| formula | symmetry | case | theory | remark | barrier to splitting gaseous NH3 in r2SCAN [eV] |
|---|---|---|---|---|---|
| K5Tl3O | Immm | (100) surface | r2SCAN | on (100), with the saddle 0.32 eV below the gas | 0.00 |